{"compound": "PuCm2O6", "space_group": "P-3m1", "method": "r2SCAN+U", "calculated bandgap [eV]": 0.00}
{"compound": "YNiIr₂B", "space_group": "P4/mmm", "method": "r2SCAN", "ε2 at 3 eV excluding the intraband (Drude) term": 14, "ε2 at 5 eV excluding the intraband (Drude) term": 9.8}